First-principles data

trigonal Co$_6$Ni$_7$Cu [P3m1], $\mathrm{Ag_{Ni}}$ defect (site 6 of 7), 14.3% Ag / DFT-HSE06 (remark: doubtful: the cell isn't fully relaxed) / density of states within about 0.4 eV of the Fermi level: 0.354 states/eV per atom / spin polarisation near the Fermi level: -35.97 % / net spin moment of the cell: 17.36 μB / largest spin moment on one atom: 2.171 μB
monoclinic Pt$_5$PdTe$_{12}$ [C2/m], $\mathrm{Cl_{Te}}$ defect (site 1 of 4), 1 in 24 / optB88-vdW / density of states within about 0.4 eV of the Fermi level: 0.394 states/eV per atom